{"formula": "Y2Ga2Ge2N", "sg": "No. 139", "case": "pressure: 7.5 GPa", "xc": "r²SCAN", "electronic DOS in a window of about ±0.2 eV centered on the Fermi energy [states/eV per atom]": 0.340}